DFT results

- β-PrZnPO (R-3m, No. 166), 600 K: r2SCAN upper cut-off frequency enclosing 50% of the integrated spectral thermal conductivity κ(ω) for 100 nm grains 74 cm⁻¹, upper cut-off frequency enclosing 90% of the integrated spectral thermal conductivity κ(ω) for 100 nm grains 138 cm⁻¹
- Zn2VN3 (Cmc2_1, No. 36), 300 K: r2SCAN upper cut-off frequency enclosing 50% of the integrated spectral thermal conductivity κ(ω) for 100 nm grains 88 cm⁻¹, upper cut-off frequency enclosing 90% of the integrated spectral thermal conductivity κ(ω) for 100 nm grains 190 cm⁻¹
- RuTa2O7F (Cmmm, No. 65), 300 K: r2SCAN upper cut-off frequency enclosing 50% of the integrated spectral thermal conductivity κ(ω) for 100 nm grains 107 cm⁻¹, upper cut-off frequency enclosing 90% of the integrated spectral thermal conductivity κ(ω) for 100 nm grains 300 cm⁻¹
- ZrTeS2 (P2_1/m, No. 11), 300 K: r²SCAN+rVV10 upper cut-off frequency enclosing 50% of the integrated spectral thermal conductivity κ(ω) for 100 nm grains 65 cm⁻¹, upper cut-off frequency enclosing 90% of the integrated spectral thermal conductivity κ(ω) for 100 nm grains 191 cm⁻¹
- InGa2As3 (Cc, No. 9), 600 K: r²SCAN+rVV10 upper cut-off frequency enclosing 50% of the integrated spectral thermal conductivity κ(ω) for 100 nm grains 56 cm⁻¹, upper cut-off frequency enclosing 90% of the integrated spectral thermal conductivity κ(ω) for 100 nm grains 137 cm⁻¹
- CaMg6VO8 (P4/mmm, No. 123), 600 K: r²SCAN+U upper cut-off frequency enclosing 50% of the integrated spectral thermal conductivity κ(ω) for 100 nm grains 139 cm⁻¹, upper cut-off frequency enclosing 90% of the integrated spectral thermal conductivity κ(ω) for 100 nm grains 346 cm⁻¹
- MoN2 (P63/mmc), at 600 K: r2SCAN upper cut-off frequency enclosing 50% of the integrated spectral thermal conductivity κ(ω) for 100 nm grains 210 cm⁻¹, upper cut-off frequency enclosing 90% of the integrated spectral thermal conductivity κ(ω) for 100 nm grains 313 cm⁻¹
- fluorite cadmium fluoride, 300 K: r2SCAN upper cut-off frequency enclosing 50% of the integrated spectral thermal conductivity κ(ω) for 100 nm grains 109 cm⁻¹, upper cut-off frequency enclosing 90% of the integrated spectral thermal conductivity κ(ω) for 100 nm grains 271 cm⁻¹
- RhSbTe (P2_13, No. 198), 600 K: r2SCAN upper cut-off frequency enclosing 50% of the integrated spectral thermal conductivity κ(ω) for 100 nm grains 78 cm⁻¹, upper cut-off frequency enclosing 90% of the integrated spectral thermal conductivity κ(ω) for 100 nm grains 154 cm⁻¹
- Ba2YAg5S6 (C2/m, No. 12), 300 K: r2SCAN upper cut-off frequency enclosing 50% of the integrated spectral thermal conductivity κ(ω) for 100 nm grains 44 cm⁻¹, upper cut-off frequency enclosing 90% of the integrated spectral thermal conductivity κ(ω) for 100 nm grains 149 cm⁻¹
- K3CeY2Se6 (C2/m, No. 12), 600 K: r²SCAN+rVV10 upper cut-off frequency enclosing 50% of the integrated spectral thermal conductivity κ(ω) for 100 nm grains 66 cm⁻¹, upper cut-off frequency enclosing 90% of the integrated spectral thermal conductivity κ(ω) for 100 nm grains 131 cm⁻¹
- Pd2CrO6 (P-1, No. 2), 300 K: r²SCAN+rVV10 upper cut-off frequency enclosing 50% of the integrated spectral thermal conductivity κ(ω) for 100 nm grains 120 cm⁻¹, upper cut-off frequency enclosing 90% of the integrated spectral thermal conductivity κ(ω) for 100 nm grains 242 cm⁻¹
- Dy3NiGaS7 (P6_3, No. 173), 300 K: r2SCAN upper cut-off frequency enclosing 50% of the integrated spectral thermal conductivity κ(ω) for 100 nm grains 43 cm⁻¹, upper cut-off frequency enclosing 90% of the integrated spectral thermal conductivity κ(ω) for 100 nm grains 108 cm⁻¹
- B2AsP (P-4m2), at 300 K: r2SCAN upper cut-off frequency enclosing 50% of the integrated spectral thermal conductivity κ(ω) for 100 nm grains 201 cm⁻¹, upper cut-off frequency enclosing 90% of the integrated spectral thermal conductivity κ(ω) for 100 nm grains 337 cm⁻¹
- chromium(II) oxide (Cccm, No. 66), 600 K: r²SCAN+U upper cut-off frequency enclosing 50% of the integrated spectral thermal conductivity κ(ω) for 100 nm grains 116 cm⁻¹, upper cut-off frequency enclosing 90% of the integrated spectral thermal conductivity κ(ω) for 100 nm grains 271 cm⁻¹
- FeTa2S6 (Cm, No. 8), 600 K: r²SCAN+rVV10 upper cut-off frequency enclosing 50% of the integrated spectral thermal conductivity κ(ω) for 100 nm grains 63 cm⁻¹, upper cut-off frequency enclosing 90% of the integrated spectral thermal conductivity κ(ω) for 100 nm grains 136 cm⁻¹
- olivine-type NaHoGeO4, 600 K: r2SCAN upper cut-off frequency enclosing 50% of the integrated spectral thermal conductivity κ(ω) for 100 nm grains 64 cm⁻¹, upper cut-off frequency enclosing 90% of the integrated spectral thermal conductivity κ(ω) for 100 nm grains 217 cm⁻¹
- monoclinic silicon pyrophosphate, 600 K: r2SCAN upper cut-off frequency enclosing 50% of the integrated spectral thermal conductivity κ(ω) for 100 nm grains 142 cm⁻¹, upper cut-off frequency enclosing 90% of the integrated spectral thermal conductivity κ(ω) for 100 nm grains 456 cm⁻¹
- SrZrTeO6 (P312, No. 149), 600 K: r2SCAN upper cut-off frequency enclosing 50% of the integrated spectral thermal conductivity κ(ω) for 100 nm grains 71 cm⁻¹, upper cut-off frequency enclosing 90% of the integrated spectral thermal conductivity κ(ω) for 100 nm grains 261 cm⁻¹
- Ag2Cu2O3 (I41/amd), at 300 K: r2SCAN upper cut-off frequency enclosing 50% of the integrated spectral thermal conductivity κ(ω) for 100 nm grains 107 cm⁻¹, upper cut-off frequency enclosing 90% of the integrated spectral thermal conductivity κ(ω) for 100 nm grains 278 cm⁻¹
- Na3Sr2TaO6 (C2/m, No. 12), 300 K: r2SCAN upper cut-off frequency enclosing 50% of the integrated spectral thermal conductivity κ(ω) for 100 nm grains 63 cm⁻¹, upper cut-off frequency enclosing 90% of the integrated spectral thermal conductivity κ(ω) for 100 nm grains 181 cm⁻¹
- SrCo4O8 (C2/m, No. 12), 300 K: r²SCAN+U upper cut-off frequency enclosing 50% of the integrated spectral thermal conductivity κ(ω) for 100 nm grains 215 cm⁻¹, upper cut-off frequency enclosing 90% of the integrated spectral thermal conductivity κ(ω) for 100 nm grains 360 cm⁻¹
- Cu2ZrTe2S (C2/m, No. 12), 300 K: r2SCAN upper cut-off frequency enclosing 50% of the integrated spectral thermal conductivity κ(ω) for 100 nm grains 41 cm⁻¹, upper cut-off frequency enclosing 90% of the integrated spectral thermal conductivity κ(ω) for 100 nm grains 81 cm⁻¹
- CaLaAsTe (R3m, No. 160), 300 K: r²SCAN+rVV10 upper cut-off frequency enclosing 50% of the integrated spectral thermal conductivity κ(ω) for 100 nm grains 64 cm⁻¹, upper cut-off frequency enclosing 90% of the integrated spectral thermal conductivity κ(ω) for 100 nm grains 121 cm⁻¹
- strontium sulfite (P2_1/m, No. 11), 300 K: r2SCAN upper cut-off frequency enclosing 50% of the integrated spectral thermal conductivity κ(ω) for 100 nm grains 82 cm⁻¹, upper cut-off frequency enclosing 90% of the integrated spectral thermal conductivity κ(ω) for 100 nm grains 194 cm⁻¹
- Mn2NbO3(PO4) (Cm, No. 8), 300 K: r²SCAN+U upper cut-off frequency enclosing 50% of the integrated spectral thermal conductivity κ(ω) for 100 nm grains 71 cm⁻¹, upper cut-off frequency enclosing 90% of the integrated spectral thermal conductivity κ(ω) for 100 nm grains 251 cm⁻¹
- MgTeO4 (P2/c, No. 13), 300 K: r2SCAN upper cut-off frequency enclosing 50% of the integrated spectral thermal conductivity κ(ω) for 100 nm grains 109 cm⁻¹, upper cut-off frequency enclosing 90% of the integrated spectral thermal conductivity κ(ω) for 100 nm grains 334 cm⁻¹
- high-pressure orthorhombic iron tetraphosphide, 600 K: r2SCAN upper cut-off frequency enclosing 50% of the integrated spectral thermal conductivity κ(ω) for 100 nm grains 163 cm⁻¹, upper cut-off frequency enclosing 90% of the integrated spectral thermal conductivity κ(ω) for 100 nm grains 268 cm⁻¹
- Rb2USi4O12 (P-1), at 300 K: r2SCAN upper cut-off frequency enclosing 50% of the integrated spectral thermal conductivity κ(ω) for 100 nm grains 164 cm⁻¹, upper cut-off frequency enclosing 90% of the integrated spectral thermal conductivity κ(ω) for 100 nm grains 620 cm⁻¹
- 1T-Li2MnO2, 300 K: r²SCAN+U upper cut-off frequency enclosing 50% of the integrated spectral thermal conductivity κ(ω) for 100 nm grains 119 cm⁻¹, upper cut-off frequency enclosing 90% of the integrated spectral thermal conductivity κ(ω) for 100 nm grains 370 cm⁻¹
- La2WN4 (Fddd), at 600 K: r2SCAN upper cut-off frequency enclosing 50% of the integrated spectral thermal conductivity κ(ω) for 100 nm grains 62 cm⁻¹, upper cut-off frequency enclosing 90% of the integrated spectral thermal conductivity κ(ω) for 100 nm grains 219 cm⁻¹
- GaAl2As3 (Cc), at 300 K: r2SCAN upper cut-off frequency enclosing 50% of the integrated spectral thermal conductivity κ(ω) for 100 nm grains 83 cm⁻¹, upper cut-off frequency enclosing 90% of the integrated spectral thermal conductivity κ(ω) for 100 nm grains 168 cm⁻¹